Computed values

r2SCAN+rVV10 run on methylated amorphous SiO2 as a model for SiOCH, with 2.8 Si–CH3 nm⁻² and 1.4 OH nm⁻², reaction Ru(dmbd)(CO)3 → Ru(dmbd)(CO)2* + CO (Ru(dmbd)(CO)3 = tricarbonyl(2,3-dimethylbutadiene)ruthenium), slab cell with a surface area of 1.45 nm² (remark: one patch of a glass that a learned potential made; the slab may have a lower form) finished: Bader charge of the reacting O atom at the transition state = -1.47 e, Bader charge of the reacting Ru atom at the transition state = 0.85 e, Bader charge of the reacting C atom at the transition state = 1.03 e
r2SCAN run on amorphous oxide with a metal composition of In:Ga:Zn = 2:1:2, In atom (bonded to 5 O; 3.13 Å from the defect) at interstitial H (charge -1; as a hydroxyl; nearest metals Zn at 2.3 Å, Ga at 2.5 Å, Ga at 2.5 Å, Zn at 2.6 Å and Zn at 2.8 Å) (remark: such values missed their lab check, which had only other elements; a learned potential made the glass; metals trap two of the electrons, and in HSE06 such forms are almost never as stable as charge +1) finished: quadrupole coupling C_Q of ¹¹⁵In = 203 MHz, field-gradient asymmetry η = 0.19
ωB97X-D3(BJ) run on gas-phase conversion of Ir(CH2CHCH2)(CO)3 to Ir(CH3O)(CO)3 via protonolysis by CH3OH with release of CH3CHCH2 finished: reaction entropy at 298 K and 1 bar = 30.9 J/(mol K), zero-point contribution to the reaction enthalpy = -3.0 kJ/mol
PBEsol run on tetragonal (P42/nmc) Hf0.5Zr0.5O2 with Ca on 3.12% of the cation sites and compensating vacancies on 1.56% of the O sites, clamped to the polar phase's (111) plane at -3% biaxial strain, in its own lowest orientation, one quasi-random Zr16Hf15CaO63 cell (remark: the same calculation in r2SCAN+rVV10 missed its lab check; the tetragonal cell is distorted, and is tetragonal only on average) finished: mean static permittivity (at fixed strain) = 21.8, static permittivity normal to the film (at fixed strain, with its fourfold axis at about 55° to the film's normal) = 18.3, lowest principal static permittivity (at fixed strain) = 17.2, middle principal static permittivity (at fixed strain) = 20.7, highest principal static permittivity (at fixed strain) = 27.5